Calculated properties

tetragonal Ag1 B1 O2 (space group I-42d) (at 300 kelvin) was studied in DFT (r2SCAN), where its ω at 50% κ$_{ph}$ accumulation (100 nm grains) equals 212 cm^-1 and its ω at 90% κ$_{ph}$ accumulation (100 nm grains) equals 456 cm^-1.

Within DFT (r2SCAN), Sr3N2 (space group R-3) (at 300 K) is found to have an ω at 50% κ$_{ph}$ accumulation (100 nm grains) of 57 cm^-1 and an ω at 90% κ$_{ph}$ accumulation (100 nm grains) of 147 cm^-1.

Within DFT (r2SCAN), trigonal Ni1 S14 Si2 Y6 (space group P3) (at 300 kelvin) is found to have an ω at 50% κ$_{ph}$ accumulation (100 nm grains) of 51 cm^-1 and an ω at 90% κ$_{ph}$ accumulation (100 nm grains) of 116 cm^-1.

rhombohedral Cr$_2$S$_3$ (space group R-3) (at 300 kelvin) was studied in DFT (r2SCAN), where its ω at 50% κ$_{ph}$ accumulation (100 nm grains) equals 96 cm^-1 and its ω at 90% κ$_{ph}$ accumulation (100 nm grains) equals 187 cm^-1.

In2O(PO4) (space group P-1) (at 300 K) was studied in DFT (r2SCAN), where its ω at 50% κ$_{ph}$ accumulation (100 nm grains) equals 64 cm^-1 and its ω at 90% κ$_{ph}$ accumulation (100 nm grains) equals 217 cm^-1.

Within DFT (r2SCAN), defect chalcopyrite MnGa$_2$S$_4$ (at 300 kelvin) is found to have an ω at 50% κ$_{ph}$ accumulation (100 nm grains) of 60 cm^-1 and an ω at 90% κ$_{ph}$ accumulation (100 nm grains) of 101 cm^-1.

Within DFT (r2SCAN), orthorhombic ZnP$_3$ (zinc phosphide) (space group Pmmn) (at 300 kelvin) is found to have an ω at 50% κ$_{ph}$ accumulation (100 nm grains) of 85 cm^-1 and an ω at 90% κ$_{ph}$ accumulation (100 nm grains) of 184 cm^-1.

monoclinic As3 Ge2 Si1 (space group C2/m) (at 300 kelvin) was studied in r2SCAN+rVV10, where its ω at 50% κ$_{ph}$ accumulation (100 nm grains) equals 70 cm^-1 and its ω at 90% κ$_{ph}$ accumulation (100 nm grains) equals 124 cm^-1.

orthorhombic Na2 O3 Si1 (space group Cmc2$_1$) (at 600 kelvin) was studied in DFT (r2SCAN), where its ω at 50% κ$_{ph}$ accumulation (100 nm grains) equals 95 cm^-1 and its ω at 90% κ$_{ph}$ accumulation (100 nm grains) equals 588 cm^-1.

Within r2SCAN+U, NiSeO3 (space group Pnma) (at 300 K) is found to have an ω at 50% κ$_{ph}$ accumulation (100 nm grains) of 98 cm^-1 and an ω at 90% κ$_{ph}$ accumulation (100 nm grains) of 239 cm^-1.

rhombohedral HfSnO$_3$ (hafnium tin oxide) (space group R-3) (at 600 kelvin) was studied in r2SCAN+rVV10, where its ω at 50% κ$_{ph}$ accumulation (100 nm grains) equals 48 cm^-1 and its ω at 90% κ$_{ph}$ accumulation (100 nm grains) equals 119 cm^-1.

Within r2SCAN+U, cubic Rb$_2$CoF$_6$ (rubidium cobalt fluoride) (space group Fm-3m) (at 300 kelvin) is found to have an ω at 50% κ$_{ph}$ accumulation (100 nm grains) of 48 cm^-1 and an ω at 90% κ$_{ph}$ accumulation (100 nm grains) of 88 cm^-1.